Simulation summary

Formula; Space group; Case; Theory; Remark; Result
trigonal Ni2CuIn2; P-3m1; (10-10) face, 7.1 Å thick; PBEsol; doubtful; mean density of states in a window of roughly ±0.2 eV centred on EF 0.592 states/eV per atom
orthorhombic PdIrTe3; Cmc2_1; (010) face, 10.4 Å thick; r2SCAN; -; mean density of states in a window of roughly ±0.2 eV centred on EF 0.646 states/eV per atom
BaSr2Pd; Cmcm; (001) surface, 5.2 Å film; r2SCAN; -; mean density of states in a window of roughly ±0.2 eV centred on EF 0.845 states/eV per atom
Nb2O2F3; C2/c; (001) surface, 8.1 Å film; HSE06; -; mean density of states in a window of roughly ±0.2 eV centred on EF 0.349 states/eV per atom
Y3Zn2Ga; -; (110) thin film, ~8 Å thick; mBEEF; -; mean density of states in a window of roughly ±0.2 eV centred on EF 0.735 states/eV per atom
cubic TiW3; Fm-3m; (110) face, 11.1 Å thick; HSE06; -; mean density of states in a window of roughly ±0.2 eV centred on EF 0.696 states/eV per atom
orthorhombic Sr2Ir2CuSi3; Amm2; -; BEEF-vdW; -; mean density of states in a window of roughly ±0.2 eV centred on EF 0.447 states/eV per atom
rhombohedral Sr4S3; R-3m; (10-11) face, 7.3 Å thick; rev-vdW-DF2; doubtful; mean density of states in a window of roughly ±0.2 eV centred on EF 0.507 states/eV per atom
rhombohedral ordered In0.75Al0.25P; R-3m; (11-20) face, 5.7 Å thick; MS-PBEl; -; mean density of states in a window of roughly ±0.2 eV centred on EF 0.516 states/eV per atom
monoclinic Zr3Zn4In2; C2/m; -; PBEsol; -; mean density of states in a window of roughly ±0.2 eV centred on EF 0.452 states/eV per atom
trigonal Zr3RuRh2; P-3m1; (10-10) face, 4.0 Å thick; HSE06; -; mean density of states in a window of roughly ±0.2 eV centred on EF 0.564 states/eV per atom
tetragonal Ti5Ru4Al; P4/mmm; (110) face, 6.5 Å thick; r2SCAN; -; mean density of states in a window of roughly ±0.2 eV centred on EF 0.797 states/eV per atom
PdCu3; I4/mmm; (100) surface, 9.2 Å film; PBEsol; -; mean density of states in a window of roughly ±0.2 eV centred on EF 0.303 states/eV per atom
orthorhombic MgPd6Zn5; Cmmm; (010) face, 12.3 Å thick; HSE06; -; mean density of states in a window of roughly ±0.2 eV centred on EF 0.313 states/eV per atom
tetragonal CoPt; I4_1/amd; (101) face, 10.0 Å thick; HSE06; doubtful: the cells may be in different spin or electronic states, so their differences needn't come from the stated change; "mean density of states in a window of roughly ±0.2 eV centred on EF 0.257 states/eV per atom; spin polarisation in the vicinity of the Fermi level -1.23 %; highest spin moment of any atom 2.495 μB"
hexagonal PtAs; P6_3/mmc; (10-10) face, 13.4 Å thick; EV93; -; mean density of states in a window of roughly ±0.2 eV centred on EF 0.489 states/eV per atom
orthorhombic HfNb2TiO8; Imm2; (100) face, 10.1 Å thick; HISS; -; mean density of states in a window of roughly ±0.2 eV centred on EF 0.224 states/eV per atom
rhombohedral ScRh4Ga3; R-3m; (10-10) face, 3.7 Å thick; r2SCAN; doubtful; mean density of states in a window of roughly ±0.2 eV centred on EF 0.665 states/eV per atom
InAu3Sn; Pmmn; (100) surface, 7.4 Å film; LDA; -; mean density of states in a window of roughly ±0.2 eV centred on EF 0.390 states/eV per atom
tetragonal TiTa8; I4/mmm; -; HSE06; -; mean density of states in a window of roughly ±0.2 eV centred on EF 1.255 states/eV per atom
trigonal Sr2PtIn6; P-3m1; -; r2SCAN; doubtful; mean density of states in a window of roughly ±0.2 eV centred on EF 0.554 states/eV per atom
hexagonal Ca2MgRh3; P6_3/mmc; (10-10) face, 4.7 Å thick; HSE06; -; mean density of states in a window of roughly ±0.2 eV centred on EF 0.594 states/eV per atom
orthorhombic TiCoP; Pnma; (001) face, 13.5 Å thick; HISS; -; mean density of states in a window of roughly ±0.2 eV centred on EF 0.166 states/eV per atom
tetragonal YSc2Ir3; P4/mmm; (110) face, 9.2 Å thick; LDA; doubtful; mean density of states in a window of roughly ±0.2 eV centred on EF 0.647 states/eV per atom